P42/nmc HfO2(100) on P42/mnm FeGa3(101)
functional: r²SCAN+rVV10
work of separation: 1.35 J m⁻²

Ag₃AuSe₂ in #214
functional: DFT-r2SCAN
V_zz at the Au nucleus: -40.0 ×10²¹ V/m²
EFG asymmetry parameter η at the Au site: 0.00
Au NQCC (absolute value): 529 MHz
highest nuclear quadrupole resonance frequency of gold: 264 MHz

ZrGeTe₄ in #36
functional: HSE06 + SOC
thermoelectric power of the undoped crystal at 300 K: -33 μV K⁻¹

honeycomb Na₂IrO₃
functional: DFT-r2SCAN
computed electronic band gap E_g with SOC included: 0.18 eV
observed: optical gap = 0.34 eV (onset of Mott gap, approximate)

Pnma SnS(100) on P-4m2 AlInAs2(100) [zincblende (110)]
functional: r²SCAN+rVV10 with HSE06 band edges
remark: this method missed its lab check
E_v(film) - E_v(substrate): -0.18 eV
E_c(film) - E_c(substrate): -0.45 eV

Ba2MgUO6 in Fm-3m
functional: r²SCAN + SOC
remark: The undoped crystal's own electrons and holes change the coefficient by 10 μV/K or more up to 10¹⁸ per cm³ at 900 K, and the second set's often at heavier doping and lower temperature too. Those values hang on the gap, and on giving electrons and holes the same relaxation time. r2SCAN usually makes a gap too narrow. HSE06 gives these bands a gap of 3.63 eV; The electrons are so heavy that they may hop rather than move in bands, which the calculation assumes
intrinsic carrier concentration at 900 K: 2.1e+16 cm^-3

SrLaZn in #107
functional: DFT-r2SCAN
crystal binding energy relative to isolated atoms: 2.55 eV atom⁻¹
total density of states (TDOS) at E_F: 0.73 per eV per atom
bare electronic specific heat coefficient γ: 5.13 mJ/(mol K²)
mass density: 4.71 g/cm^3

4H-ZnS, p-type transport
functional: HSE06 + SOC
Seebeck coefficient at 600 K and a carrier concentration of 1e+18 cm⁻³: 661 μV K⁻¹
Seebeck coefficient at 600 K and a carrier concentration of 1e+19 cm⁻³: 463 μV K⁻¹
Seebeck coefficient at 600 K and a carrier concentration of 1e+20 cm⁻³: 271 μV K⁻¹
Seebeck coefficient at 600 K and a carrier concentration of 1e+21 cm⁻³: 108 μV K⁻¹

Ba2IrF8 in C2/m
functional: DFT-r2SCAN
Ir spin moment magnitude (with SOC): 0.04 μB

BaMgO₂ in #63, Ba self-interstitial (Baᵢ), optimal growth conditions for forming the defect
functional: r²SCAN with HSE06 band edges
remark: further charges may be stable
formation energy with the Fermi level at midgap: 2.55 eV

L12 TiCo₃ in #221
functional: DFT-r2SCAN
remark: has imaginary modes
frequency of the most unstable phonon mode: -190 cm^-1
upper limit of the phonon spectrum: 302 cm^-1

MgTi2V in P4/mmm
functional: DFT-r2SCAN
Curie point temperature: 184 K
mean-field ordering temperature: 281 K
T_CW: 281 K

Ni₅Pt₄Cu₄ in #87
functional: DFT-r2SCAN
V_zz at the Pt nucleus: 5.13 ×10²¹ V/m²
EFG asymmetry parameter η at the Pt site: 0.07

Li₂CrVSe₄ in #10
functional: r²SCAN + SOC
chromium orbital moment m_orb for the [0.39 0 1] spin direction: 0.005 μB
m_orb(Cr) for M ∥ b: 0.000 μB

SrYCuTe3 in Cmcm
functional: r²SCAN + SOC
remark: The undoped crystal's own electrons and holes change the coefficient by 10 μV/K or more up to 10¹⁹ per cm³ at 900 K, and the second set's often at heavier doping and lower temperature too. Those values hang on the gap, and on giving electrons and holes the same relaxation time. r2SCAN usually makes a gap too narrow. HSE06 gives these bands a gap of 0.97 eV
intrinsic conductivity normalised by the relaxation time τ at 300 K: 3.4e-06 ×10¹⁸ per Ω m s

LuFe₄Ge₂ in #58
functional: r²SCAN + SOC
m_orb(Lu) for M ∥ b: -0.019 μB
orbital moment per Lu atom (M ∥ a): -0.020 μB

La₄C₂S in #12
functional: r²SCAN+rVV10
crystal binding energy relative to isolated atoms: 5.92 eV atom⁻¹
total density of states (TDOS) at E_F: 0.36 per eV per atom
bare electronic specific heat coefficient γ: 5.95 mJ/(mol K²)
mass density: 5.68 g/cm^3

AuIn₂S in #166, 197Au Mössbauer effect
functional: DFT-r2SCAN
Au Mössbauer ΔE_Q: -1.82 mm/s
V_zz at the Au nucleus: -17.2 ×10²¹ V/m²
EFG asymmetry parameter η at the Au site: 0.00

BiSb₃Te₆ in #160, n-type carriers
functional: r²SCAN + SOC
remark: The undoped crystal's own electrons and holes change the coefficient by 10 μV/K or more up to 10¹⁹ per cm³ at 300 K, up to 10¹⁹ at 600 K and up to 10²⁰ at 900 K, and the second set's often at heavier doping and lower temperature too. Those values, of which some even have their sign reversed, hang on the gap, and on giving electrons and holes the same relaxation time. r2SCAN usually makes a gap too narrow. HSE06 gives these bands a gap of 0.13 eV
(PF/τ)_max (300 K, abs(S) ≥ 100 μV/K): 3.6 ×10¹⁰ W/(m K² s)
(PF/τ)_max (600 K, abs(S) ≥ 100 μV/K): 8.0 ×10¹⁰ W/(m K² s)

GdOs₂CP in #63
functional: DFT-r2SCAN
Os NQCC (absolute value): 165 MHz
highest nuclear quadrupole resonance frequency of osmium: 84.4 MHz
V_zz at the P nucleus: -0.48 ×10²¹ V/m²
EFG asymmetry parameter η at the P site: 0.84

cubic CeO₂, structure relaxed at the r²SCAN level
functional: G0W0 from PBE
computed electronic band gap: 3.43 eV
observed: band gap = 3.2 eV (bulk)

Na2AgICl6 in P1
functional: r²SCAN+rVV10 shifted to the HSE06 gap
absorption coefficient at 589 nm from direct transitions: 19 per μm

double perovskite Ba2MgWO6 in Fm-3m, W vacancy
functional: r²SCAN with HSE06 band edges
E(+3/+2) - E_VBM: 1.63 eV
E_CBM - E(+3/+2): 2.69 eV
E(+2/+1) - E_VBM: 1.67 eV
E_CBM - E(+2/+1): 2.65 eV

xenotime YPO4 in I41/amd, C on O's site, in the growth that favours it most
functional: r²SCAN with HSE06 band edges
remark: further charges may be stable
charge-state +3 formation energy (E_F at the VB maximum): -0.44 eV
charge-state +2 formation energy (E_F at the VB maximum): 0.29 eV

BaMnO₃ in #187
functional: DFT-r2SCAN
Neel temperature: 178 K
mean-field ordering temperature: 351 K
T_CW: -364 K
magnon bandwidth W: 67 meV
maximum magnon velocity v_max: 19 km/s
minimum magnon velocity v_min: 14 km/s
observed: BaMnO3 (2H): Néel temperature = 59 K

Fe₂Ni₉Ir in #123
functional: r²SCAN + SOC
μ_orb of Fe (spins ∥ c): 0.050 μB
μ_orb of Ir (spins ∥ c): 0.190 μB
Fe orbital moment for magnetization along [110]: 0.055 μB
Ir orbital moment for magnetization along [110]: 0.229 μB

Zr3Ir2Pd in Cmmm, 193Ir Mössbauer spectrum
functional: DFT-r2SCAN
Ir Mössbauer ΔE_Q: -0.73 mm/s
V_zz at the Ir nucleus: -4.72 ×10²¹ V/m²
EFG asymmetry parameter η at the Ir site: 0.14

RbHgScCl₆ in #163
functional: r²SCAN+rVV10
V_zz at the Hg nucleus: 1.95 ×10²¹ V/m²
EFG asymmetry parameter η at the Hg site: 0.00

Cs₂HgZrSe₄ in #70
functional: r²SCAN+rVV10
V_zz at the Hg nucleus: -14.2 ×10²¹ V/m²
EFG asymmetry parameter η at the Hg site: 0.06

ZnAl₄As₄Se in #160, p-type transport
functional: HSE06 + SOC
largest ratio of power factor to scattering time at 300 K: 4.1 ×10¹⁰ W/(m K² s)
largest ratio of power factor to scattering time at 600 K: 16 ×10¹⁰ W/(m K² s)
largest ratio of power factor to scattering time at 900 K: 32 ×10¹⁰ W/(m K² s)

NiTaO₄ in #109
functional: r²SCAN+U
root-mean-square displacement of Ni along one axis at 298 K: 0.059 Å
root-mean-square displacement of Ta along one axis at 298 K: 0.065 Å
root-mean-square displacement of O along one axis at 298 K: 0.075 Å

LaZrIr in P4/nmm
functional: DFT-r2SCAN
V_zz at the La nucleus: 5.93 ×10²¹ V/m²
highest nuclear quadrupole resonance frequency of lanthanum: 6.33 MHz